Calculated properties

Calculations on NaAg₂AlF₆ in P2₁/c with r²SCAN+rVV10 yield a bulk elastic modulus of 72 GPa. With r²SCAN+U, we obtain for TiO₂ in C2/m a bulk elastic modulus of 186 GPa. Experiment gives TiO2 (rutile, P42/mnm) a bulk modulus of 222 GPa (K' fixed at 4, high-pressure X-ray diffraction). With r²SCAN, we obtain for Ba4Sr2C9 in C2/m a bulk elastic modulus of 55 GPa. Calculations on ScSbO₄ in P2₁/c with r²SCAN+rVV10 yield a bulk elastic modulus of 199 GPa.